Compound & System & Method & Remark & Si 2p3/2 BE (vs. E$_{vac}$ of the adsorbate-free surface, one-point calibration to experiment) [eV] & Binding energy offset of the silicon 2p3/2 photoemission peak from the substrate's own peak [eV] \\
\hline
bare Si(111), with adatoms and rest atoms (2×2) & surface Si atom (bonded to 3 Si, and to Mo of the adsorbate; 1.2 Å below the adsorbate-free surface's top heavy atom) beside reacted MoO2Cl2 (split into ClMoO2 (on Si) and Cl (on Si)), coverage 0.65 per nm² & HSE06 ΔSCF on r2SCAN+rVV10 geometries & its lab check passed, but had no case like this; the real surface's full reconstruction is left out; other products may be lower; less sure, as electrons probably drifted into a level that the hole pulls down & 103.76 & -0.34 \\